La2Pd4SnP3 (P-4m2) by r2SCAN -> electrons per atom (filled shells, Sn 5s) 1.4, band centre from the Fermi level (filled shells, Sn 5s) -7.39 eV, electrons per atom (filled shells, Sn 5p) 2.5, band centre from the Fermi level (filled shells, Sn 5p) -3.60 eV, electrons per atom (filled shells, P 3p) 3.6, band centre from the Fermi level (filled shells, P 3p) -3.82 eV
C30H32Cl2Cu2N6O2S2 (C2/m, monoclinic) by r2SCAN+rVV10 -> electrons per atom (filled shells, Cl 3p) 5.7, band centre from the valence band top (filled shells, Cl 3p) -3.51 eV
YLa7 (Fm-3m, cubic) by r2SCAN -> electrons per atom (filled shells, La 5d) 2.4, band centre from the Fermi level (filled shells, La 5d) -0.91 eV, electrons per atom (filled shells, La 4f) 0.1, band centre from the Fermi level (filled shells, La 4f) -0.56 eV, electrons per atom (filled shells, Y 4d) 1.7, band centre from the Fermi level (filled shells, Y 4d) -0.85 eV
Pu2Cl5 (C2/c, monoclinic) by r2SCAN+U -> electrons per atom (filled shells, Pu 6d) 1.2, electrons per atom (filled shells, Pu 5f) 5.6, band centre from the valence band top (filled shells, Pu 5f) -1.37 eV, electrons per atom (filled shells, Cl 3p) 5.3, band centre from the valence band top (filled shells, Cl 3p) -5.10 eV
AlGaIn2Se6 (C2/c, monoclinic) by r2SCAN+rVV10 -> electrons per atom (filled shells, In 5s) 1.0, band centre from the valence band top (filled shells, In 5s) -5.69 eV, electrons per atom (filled shells, In 5p) 1.6, electrons per atom (filled shells, Ga 4s) 1.0, band centre from the valence band top (filled shells, Ga 4s) -7.11 eV, electrons per atom (filled shells, Ga 4p) 1.7
ThCN (C2/m, monoclinic) by r2SCAN -> electrons per atom (filled shells, Th 6d) 1.9, band centre from the valence band top (filled shells, Th 6d) -3.04 eV, electrons per atom (filled shells, Th 5f) 0.6, band centre from the valence band top (filled shells, Th 5f) -1.73 eV, electrons per atom (filled shells, C 2p) 2.8, band centre from the valence band top (filled shells, C 2p) -3.25 eV
Ta6Mo5Sn (Immm) by r2SCAN -> electrons per atom (filled shells, Sn 5p) 2.9, band centre from the Fermi level (filled shells, Sn 5p) -3.91 eV
VRa2Br6 (P2_1/c, monoclinic) by r2SCAN+U+rVV10 -> electrons per atom (filled shells, V 3d) 3.7, band centre from the valence band top (filled shells, V 3d) -0.74 eV, electrons per atom (filled shells, Br 4p) 5.7, band centre from the valence band top (filled shells, Br 4p) -2.73 eV
Ti4SnC2S (P-6m2) by r2SCAN -> electrons per atom (filled shells, C 2p) 3.4, band centre from the Fermi level (filled shells, C 2p) -3.72 eV, electrons per atom (filled shells, S 3p) 4.6, band centre from the Fermi level (filled shells, S 3p) -5.25 eV
C16H14IN3O2 (P1, triclinic) by r2SCAN+rVV10 -> electrons per atom (filled shells, C 2p) 2.8, band centre from the valence band top (filled shells, C 2p) -5.38 eV, electrons per atom (filled shells, H 1s) 0.7, band centre from the valence band top (filled shells, H 1s) -6.04 eV, electrons per atom (filled shells, O 2p) 4.1, band centre from the valence band top (filled shells, O 2p) -4.97 eV
PbBeSi2O6 (C2/c) by r2SCAN -> electrons per atom (filled shells, Pb 6s) 1.8, band centre from the valence band top (filled shells, Pb 6s) -5.02 eV, electrons per atom (filled shells, Pb 6p) 0.8, band centre from the valence band top (filled shells, Pb 6p) -2.85 eV, electrons per atom (filled shells, Si 3p) 0.9, band centre from the valence band top (filled shells, Si 3p) -4.96 eV
Cu2MnS3 (Fdd2) by r2SCAN -> electrons per atom (filled shells, Cu 3d) 9.5, band centre from the Fermi level (filled shells, Cu 3d) -2.45 eV, electrons per atom (filled shells, Mn 3d) 5.3, band centre from the Fermi level (filled shells, Mn 3d) -2.96 eV, electrons per atom (filled shells, S 3p) 4.9, band centre from the Fermi level (filled shells, S 3p) -3.60 eV
MgSbS2Cl (C2/m, monoclinic) by r2SCAN+rVV10 -> electrons per atom (filled shells, Sb 5s) 1.9, band centre from the valence band top (filled shells, Sb 5s) -7.81 eV, electrons per atom (filled shells, Sb 5p) 2.3, electrons per atom (filled shells, S 3p) 4.8, band centre from the valence band top (filled shells, S 3p) -2.53 eV, electrons per atom (filled shells, Cl 3p) 5.7
BiYbCa2Na3Sb2 (Amm2, orthorhombic) by r2SCAN+rVV10 -> electrons per atom (filled shells, Yb 5d) 1.5, electrons per atom (filled shells, Yb 4f) 13.9, band centre from the valence band top (filled shells, Yb 4f) -0.08 eV, electrons per atom (filled shells, Bi 6s) 1.7, band centre from the valence band top (filled shells, Bi 6s) -11.02 eV, electrons per atom (filled shells, Bi 6p) 4.6
C18H32N8O2 (P-1) by r2SCAN+rVV10 -> electrons per atom (filled shells, N 2p) 3.4, band centre from the valence band top (filled shells, N 2p) -4.06 eV
MnFeCoSb (F-43m) by r2SCAN -> electrons per atom (filled shells, Mn 3d) 5.8, band centre from the Fermi level (filled shells, Mn 3d) -2.37 eV, electrons per atom (filled shells, Fe 3d) 7.2, band centre from the Fermi level (filled shells, Fe 3d) -1.46 eV, electrons per atom (filled shells, Co 3d) 8.1, band centre from the Fermi level (filled shells, Co 3d) -1.83 eV
Y8PtIn2 (C2/m) by r2SCAN -> electrons per atom (filled shells, Y 4d) 2.0, band centre from the Fermi level (filled shells, Y 4d) -1.40 eV, electrons per atom (filled shells, Pt 5d) 8.9, band centre from the Fermi level (filled shells, Pt 5d) -3.87 eV, electrons per atom (filled shells, In 5s) 1.2, band centre from the Fermi level (filled shells, In 5s) -5.81 eV
Ga2In (Imma, orthorhombic) by r2SCAN -> electrons per atom (filled shells, In 5s) 1.3, band centre from the Fermi level (filled shells, In 5s) -4.13 eV, electrons per atom (filled shells, In 5p) 1.4, band centre from the Fermi level (filled shells, In 5p) -4.06 eV, electrons per atom (filled shells, Ga 4s) 1.1, band centre from the Fermi level (filled shells, Ga 4s) -5.87 eV
Ca11Si9As16 (P1) by r2SCAN -> electrons per atom (filled shells, Si 3p) 2.5, electrons per atom (filled shells, As 4s) 1.7, band centre from the valence band top (filled shells, As 4s) -10.52 eV, electrons per atom (filled shells, As 4p) 4.3, band centre from the valence band top (filled shells, As 4p) -2.38 eV
Mn2Fe2IrPtAl2 (P-4m2) by r2SCAN -> electrons per atom (filled shells, Mn 3d) 5.6, band centre from the Fermi level (filled shells, Mn 3d) -3.04 eV, electrons per atom (filled shells, Fe 3d) 6.8, band centre from the Fermi level (filled shells, Fe 3d) -2.43 eV, electrons per atom (filled shells, Ir 5d) 8.2, band centre from the Fermi level (filled shells, Ir 5d) -3.40 eV
α-Cs3Sb2Cl9 (P-3m1) by r2SCAN+rVV10 -> electrons per atom (filled shells, Cs 5p) 6.0, band centre from the valence band top (filled shells, Cs 5p) -7.76 eV, electrons per atom (filled shells, Sb 5s) 1.9, band centre from the valence band top (filled shells, Sb 5s) -7.76 eV, electrons per atom (filled shells, Sb 5p) 2.0, electrons per atom (filled shells, Cl 3p) 5.5
Cd4GeS6 (Cc, monoclinic) by r2SCAN -> electrons per atom (filled shells, Cd 4d) 10, band centre from the valence band top (filled shells, Cd 4d) -7.53 eV, electrons per atom (filled shells, Ge 4s) 1.2, band centre from the valence band top (filled shells, Ge 4s) -10.00 eV, electrons per atom (filled shells, Ge 4p) 2.2, electrons per atom (filled shells, S 3p) 5.0
NbLi2O3 (Immm, orthorhombic) by r2SCAN -> electrons per atom (filled shells, Nb 4d) 2.9, band centre from the Fermi level (filled shells, Nb 4d) -5.35 eV, electrons per atom (filled shells, O 2p) 5.1, band centre from the Fermi level (filled shells, O 2p) -5.51 eV
Cu2MnIn (Fm-3m) by r2SCAN -> electrons per atom (filled shells, Cu 3d) 9.7, band centre from the Fermi level (filled shells, Cu 3d) -3.43 eV, electrons per atom (filled shells, Mn 3d) 5.6, band centre from the Fermi level (filled shells, Mn 3d) -3.29 eV, electrons per atom (filled shells, In 5s) 1.3, band centre from the Fermi level (filled shells, In 5s) -6.67 eV
GaFeIr2 (Fm-3m, cubic) by r2SCAN -> electrons per atom (filled shells, Ga 4p) 2.5, band centre from the Fermi level (filled shells, Ga 4p) -5.33 eV
AgNa5Si2S7 (C2/c, monoclinic) by r2SCAN -> electrons per atom (filled shells, Ag 4d) 9.9, band centre from the valence band top (filled shells, Ag 4d) -2.83 eV, electrons per atom (filled shells, Si 3p) 2.2, electrons per atom (filled shells, S 3p) 4.9, band centre from the valence band top (filled shells, S 3p) -2.35 eV
InVTi2 (P4/mmm, tetragonal) by r2SCAN -> electrons per atom (filled shells, In 5p) 2.6, band centre from the Fermi level (filled shells, In 5p) -2.71 eV
Al9Co3La2 (C2/c, monoclinic) by r2SCAN -> electrons per atom (filled shells, La 5d) 2.7, band centre from the Fermi level (filled shells, La 5d) -2.26 eV, electrons per atom (filled shells, La 4f) 0.2, band centre from the Fermi level (filled shells, La 4f) -1.44 eV, electrons per atom (filled shells, Co 3d) 8.0, band centre from the Fermi level (filled shells, Co 3d) -1.27 eV
Sc4CPSe2 (P2/m, monoclinic) by r2SCAN -> electrons per atom (filled shells, Sc 3d) 1.8, band centre from the Fermi level (filled shells, Sc 3d) -3.26 eV, electrons per atom (filled shells, C 2p) 3.5, band centre from the Fermi level (filled shells, C 2p) -2.37 eV, electrons per atom (filled shells, P 3p) 4.1, band centre from the Fermi level (filled shells, P 3p) -3.42 eV
Ba6As2PCl3 (C2/m) by r2SCAN+rVV10 -> electrons per atom (filled shells, Ba 5p) 6.0, band centre from the valence band top (filled shells, Ba 5p) -12.87 eV, electrons per atom (filled shells, As 4s) 1.8, band centre from the valence band top (filled shells, As 4s) -8.28 eV, electrons per atom (filled shells, As 4p) 5.0, band centre from the valence band top (filled shells, As 4p) -0.35 eV
UHg2TlF6 (Fm-3m, cubic) by r2SCAN+U -> electrons per atom (filled shells, Tl 6s) 1.9, band centre from the valence band top (filled shells, Tl 6s) -2.79 eV, electrons per atom (filled shells, Tl 6p) 0.4, band centre from the valence band top (filled shells, Tl 6p) -3.22 eV, electrons per atom (filled shells, Hg 5d) 10, band centre from the valence band top (filled shells, Hg 5d) -3.73 eV
CoCrTa (Amm2, orthorhombic) by r2SCAN -> electrons per atom (filled shells, Ta 5d) 4.0, band centre from the Fermi level (filled shells, Ta 5d) -2.52 eV, electrons per atom (filled shells, Cr 3d) 5.2, band centre from the Fermi level (filled shells, Cr 3d) -2.13 eV, electrons per atom (filled shells, Co 3d) 7.7, band centre from the Fermi level (filled shells, Co 3d) -2.58 eV